Calculated properties

Compound	Space group	Functional	Computed lowest direct bandgap [eV]
RbAgSiCl6	P312	PBEsol	2.586